DFT results

formula & functional & remark & thermochemical reaction threshold ΔE(0 K) [eV] \\
\hline
reaction SnHBr$_2$(g) + e⁻ → SnBr$_2$⁺(g) + H(g) + 2e⁻ & CCSD(T)//ωB97X-D3(BJ) & not checked against measurements & 10.60 \\
reaction InFBr(g) + e⁻ → InF⁺(g) + Br(g) + 2e⁻ & r²SCAN-D4//ωB97X-D3(BJ) & not checked against measurements & 11.38 \\